Simulation summary

| Compound | System | Functional | Remark | a$_{iso}$(²⁷Al) [MHz] | ²⁷Al anisotropic hyperfine constant b (A∥ = a + 2b) [MHz] |
|---|---|---|---|---|---|
| AlN (aluminium nitride) | complex formed by Be replacing Al and Sc replacing Al, charge +1, spin 1, about C1 symmetry, nucleus: Al with 4 N at 1.87 to 1.90 Å, 1.89 Å from the atom with the most spin | HSE06 | the isotropic part lacks core polarization | -13.9 | 0.57 |